According to r2SCAN+rVV10, ZnSnHfN in Cmcm has a formation energy of -0.34 eV/atom.